Simulation summary

transition-state theory on rev-vdW-DF2//r2SCAN+rVV10 predicts that the reaction O-H* + MoO2Cl2 → O-MoO2Cl* + HCl at a full inhibitor layer of HCOOH (bound by HCOOH + OH* → CHO2* + H2O; 4.5 per nm²) on a-Al2O3 slab with 7.2 surface OH per nm² (10 Pa gas pressure, 1.11 nm² cell) (remark: not checked against measurements; an unconfirmed saddle; one patch of a glass that a learned potential made; the slab has a lower form; with estimated vibrations) has a log10 of the net rate per site in s⁻¹ at 250 °C, ignoring competing reactions of -10.2, a log10 of the net rate per site in s⁻¹ at 400 °C, ignoring competing reactions of -8.1 and a log10 of the net rate per site in s⁻¹ at 550 °C, ignoring competing reactions of -6.7. transition-state theory on optB88-vdW//r2SCAN+rVV10 predicts that the reaction [C6H6N]* + MoCl5 → Cl* + [C6H6N]MoCl4 at a full inhibitor layer of aniline (bound by aniline + OH* → C6H6N* + H2O; 2.7 per nm²) on a-TiO2 slab with 4.1 surface OH per nm² (10 Pa gas pressure, 1.46 nm² cell) (remark: not checked against measurements; from a constrained structure, not a true saddle; in the adsorbed product the ligand only bridges to the surface; its electronic state is in doubt; one patch of a glass that a learned potential made; the products lie above the transition state; with estimated vibrations) has a log10 of the net rate per site in s⁻¹ at 250 °C, ignoring competing reactions of 4.1, a log10 of the net rate per site in s⁻¹ at 400 °C, ignoring competing reactions of 4.1 and a log10 of the net rate per site in s⁻¹ at 550 °C, ignoring competing reactions of 4.0. transition-state theory on optB88-vdW//r2SCAN+rVV10 predicts that the reaction Mo(C6H6)2 → C12H11Mo* + H* (by C-H scission) at a full inhibitor layer of acetic acid (bound by AcOH → C2H3O* + O* + ½ H2; 3.9 per nm²), less one molecule per cell, on Mo(110) (clean surface) (10 Pa gas pressure, 1.54 nm² cell) (remark: not checked against measurements; a spectator ligand has slipped on or left its metal; a structure isn't fully relaxed; an unconfirmed saddle; assumes that the H is carried off; the inhibitors move aside, over an unknown barrier; with estimated vibrations) has a log10 of the net rate per site in s⁻¹ at 150 °C, ignoring competing reactions of 4.2, a log10 of the net rate per site in s⁻¹ at 250 °C, ignoring competing reactions of 4.2 and a log10 of the net rate per site in s⁻¹ at 350 °C, ignoring competing reactions of 4.1. transition-state theory on r2SCAN+rVV10 predicts that the reaction O-[C5H13O2Si]* + Hf(NMe2)4 → O-Hf(NMe2)3* + [C5H13O2Si]NMe2 (Hf(NMe2)4 = tetrakis(dimethylamido)hafnium) at a full inhibitor layer of trimethoxy(propyl)silane (bound by Si(nPr)(OMe)3 + H* → SiC5H13O2* + CH4O; 1.6 per nm²) on amorphous Ta2O5 with 4.7 OH per nm² (1.27 nm² cell, gas at 10 Pa) (remark: not checked against measurements; an unconfirmed saddle; one patch of a glass that a learned potential made; other bonds change too; the separated products may be too high; the slab has a lower form; with estimated vibrations) has a log10 of the net rate per site in s⁻¹ at 150 °C, ignoring competing reactions of -19.5, a log10 of the net rate per site in s⁻¹ at 250 °C, ignoring competing reactions of -17.1 and a log10 of the net rate per site in s⁻¹ at 350 °C, ignoring competing reactions of -15.4. transition-state theory on HSE06-D3(BJ)//r2SCAN+rVV10 gives the reaction Mo(CO)6 → Mo(CO)5* + CO at a full inhibitor layer of trichloro(propyl)silane (bound by Si(nPr)Cl3 + H* → SiC3H7Cl2* + HCl; 2.6 per nm²) on amorphous Si3N4 with surface densities of 4.3 NH2 and 4.3 NH per nm² (10 Pa gas pressure, 1.16 nm² cell) (remark: not checked against measurements; its edge-sharing tetrahedra may be unusually reactive; one patch of a glass that a learned potential made; the slab has a lower form; with estimated vibrations) a log10 of the net rate per site in s⁻¹ at 150 °C, ignoring competing reactions of -22.9, a log10 of the net rate per site in s⁻¹ at 250 °C, ignoring competing reactions of -18.6 and a log10 of the net rate per site in s⁻¹ at 350 °C, ignoring competing reactions of -15.6. transition-state theory on r2SCAN+rVV10 predicts that the reaction O-H* + CoCp2 → O-Co(C5H5)* + CpH (CoCp2 = bis(cyclopentadienyl)cobalt) at a full inhibitor layer of (dimethylamino)trimethylsilane (bound by SiMe3(NMe2) + H* → SiC3H9* + C2H7N; 0.7 per nm²) on methylated amorphous SiO2 (a model of SiOCH), with 2.8 Si-CH3 and 1.4 OH per nm² (1.45 nm² cell, gas at 10 Pa) (remark: not checked against measurements; one patch of a glass that a learned potential made; the slab may have a lower form; with estimated vibrations) has a log10 of the net rate per site in s⁻¹ at 150 °C, ignoring competing reactions of -13.4, a log10 of the net rate per site in s⁻¹ at 250 °C, ignoring competing reactions of -10.8 and a log10 of the net rate per site in s⁻¹ at 350 °C, ignoring competing reactions of -9.1. transition-state theory on r2SCAN+rVV10 gives the reaction Hf(NMe2)4 → Hf(NMe2)3* + NMe2* (Hf(NMe2)4 = tetrakis(dimethylamido)hafnium) at a full inhibitor layer of isopropanol (bound by iPrOH → C3H7O* + ½ H2; 4.0 per nm²) on W(110) (clean surface) (10 Pa gas pressure, 1.48 nm² cell) (remark: not checked against measurements; from a constrained structure, not a true saddle; the product can fall back, so it assumes a further step that takes 1 s; with estimated vibrations) a log10 of the net rate per site in s⁻¹ at 150 °C, ignoring competing reactions of -35.7, a log10 of the net rate per site in s⁻¹ at 250 °C, ignoring competing reactions of -32.6 and a log10 of the net rate per site in s⁻¹ at 350 °C, ignoring competing reactions of -30.5. transition-state theory on optB88-vdW//r2SCAN+rVV10 gives the reaction AsH3 → AsH2* + H* (opening one of the surface's Si-Si bonds) on 2×1-reconstructed Si(100) with both atoms of each dimer terminated by one Cl apiece (10 Pa gas pressure, 1.18 nm² cell) (remark: r2SCAN+rVV10 missed its lab check on sticking probabilities; the product can fall back, so it assumes a further step that takes 1 s; with estimated vibrations) a log10 of the net rate per site in s⁻¹ at 150 °C, ignoring competing reactions of -20.8, a log10 of the net rate per site in s⁻¹ at 250 °C, ignoring competing reactions of -16.7, a log10 of the net rate per site in s⁻¹ at 350 °C, ignoring competing reactions of -15.2 and a log10 of the net rate per site in s⁻¹ at 450 °C, ignoring competing reactions of -14.8. transition-state theory on r2SCAN+rVV10 predicts that the reaction Hf(NMe2)4 → C8H23HfN4* + H* (by C-H scission; Hf(NMe2)4 = tetrakis(dimethylamido)hafnium) at a full inhibitor layer of diethyl sulfide (bound by Et2S → C2H5S* + C2H5*; 2.5 per nm²), less one molecule per cell, on Ru(0001) (clean surface) (10 Pa gas pressure, 1.57 nm² cell) (remark: not checked against measurements; assumes that the H is carried off; no path to this product was searched; the inhibitors move aside, over an unknown barrier; with estimated vibrations) has a log10 of the net rate per site in s⁻¹ at 150 °C, ignoring competing reactions of 0.7, a log10 of the net rate per site in s⁻¹ at 250 °C, ignoring competing reactions of -0.7 and a log10 of the net rate per site in s⁻¹ at 350 °C, ignoring competing reactions of -1.6. transition-state theory on optB88-vdW//r2SCAN+rVV10 gives the reaction HfI4 → HfI3* + I* at a full inhibitor layer of acetylacetone (enol) (bound by Hacac → C5H7O2* + ½ H2; 2.7 per nm²) on bare Cu(111) (1.48 nm² cell, gas at 10 Pa) (remark: not checked against measurements; from a constrained structure, not a true saddle; the inhibitors move aside, over an unknown barrier; the rate leaves out the wait in a deeper state, so may be far too fast; the top may be a constrained point on the way into the layer; with estimated vibrations) a log10 of the net rate per site in s⁻¹ at 150 °C, ignoring competing reactions of 0.5, a log10 of the net rate per site in s⁻¹ at 250 °C, ignoring competing reactions of 0.0 and a log10 of the net rate per site in s⁻¹ at 350 °C, ignoring competing reactions of -0.3. transition-state theory on HSE06-D3(BJ)//r2SCAN+rVV10 predicts that the reaction [C4H9S]* + MoO2Cl2 → Cl* + [C4H9S]MoO2Cl at a full inhibitor layer of butanethiol (bound by BuSH + OH* → C4H9S* + H2O; 3.3 per nm²), less one molecule per cell, on a-HfO2 slab with 6.7 surface OH per nm² (10 Pa gas pressure, 1.19 nm² cell) (remark: not checked against measurements; from a constrained structure, not a true saddle; one patch of a glass that a learned potential made; the constraint may raise the top; with estimated vibrations) has a log10 of the net rate per site in s⁻¹ at 250 °C, ignoring competing reactions of 3.3, a log10 of the net rate per site in s⁻¹ at 400 °C, ignoring competing reactions of 3.7 and a log10 of the net rate per site in s⁻¹ at 550 °C, ignoring competing reactions of 3.8. transition-state theory on optB88-vdW//r2SCAN+rVV10 predicts that the reaction Ge-H* + Ge2H6 → Ge-GeH2(GeH3)* + H2 on (2×1)-reconstructed Si0.5Ge0.5(100) with each dimer atom capped by one H (10 Pa gas pressure, 1.22 nm² cell) (remark: r2SCAN+rVV10 missed its lab check on sticking probabilities; a lower path may exist; one random arrangement of the alloy) has a log10 of the net rate per site in s⁻¹ at 150 °C, ignoring competing reactions of -15.5, a log10 of the net rate per site in s⁻¹ at 250 °C, ignoring competing reactions of -12.4, a log10 of the net rate per site in s⁻¹ at 350 °C, ignoring competing reactions of -10.3 and a log10 of the net rate per site in s⁻¹ at 450 °C, ignoring competing reactions of -8.7. transition-state theory on ωB97M-V//r2SCAN+rVV10 gives the reaction Mo(CO)5* + H2 → Mo(CO)5(H2) (which leaves the surface) on AlN(0001), with NH2 on three in four of the top Al atoms and NH3 on the rest, carrying the product of Mo(CO)6 → Mo(CO)5* + CO (1.00 nm² cell, gas at 10 Pa) (remark: not checked against measurements; the polar slab has an unscreened field) a log10 of the net rate per site in s⁻¹ at 150 °C, ignoring competing reactions of -6.1, a log10 of the net rate per site in s⁻¹ at 250 °C, ignoring competing reactions of -4.1, a log10 of the net rate per site in s⁻¹ at 350 °C, ignoring competing reactions of -2.7 and a log10 of the net rate per site in s⁻¹ at 450 °C, ignoring competing reactions of -1.7. transition-state theory on optB88-vdW//r2SCAN+rVV10 gives the reaction Ru(EtCp)2 → C14H17Ru* + H* (by C-H scission, on the surface's metal atoms; Ru(EtCp)2 = bis(ethylcyclopentadienyl)ruthenium) at a full inhibitor layer of methanethiol (bound by MeSH → CH3S* + ½ H2; 6.2 per nm²), less one molecule per cell, on clean TiN(100) (10 Pa gas pressure, 1.78 nm² cell) (remark: not checked against measurements; a higher saddle may lie on the way; assumes that the H is carried off; with estimated vibrations) a log10 of the net rate per site in s⁻¹ at 150 °C, ignoring competing reactions of -21.5, a log10 of the net rate per site in s⁻¹ at 250 °C, ignoring competing reactions of -17.6 and a log10 of the net rate per site in s⁻¹ at 350 °C, ignoring competing reactions of -14.9. transition-state theory on r2SCAN+rVV10 gives the reaction O-H* + Ru(tmm)(CO)3 → O-Ru(CO)3(tmm·H)* (Ru(tmm)(CO)3 = tricarbonyl(trimethylenemethane)ruthenium) at a full inhibitor layer of acetic acid (bound by AcOH + OH* → C2H3O2* + H2O; 3.4 per nm²), less one molecule per cell, on amorphous WO3 with 4.1 OH per nm² (a model of tungsten's native oxide) (1.46 nm² cell, gas at 10 Pa) (remark: not checked against measurements; from a constrained structure, not a true saddle; one patch of a glass that a learned potential made; the product can fall back, so it assumes a further step that takes 1 s; with estimated vibrations) a log10 of the net rate per site in s⁻¹ at 150 °C, ignoring competing reactions of -5.6, a log10 of the net rate per site in s⁻¹ at 250 °C, ignoring competing reactions of -7.2 and a log10 of the net rate per site in s⁻¹ at 350 °C, ignoring competing reactions of -8.3.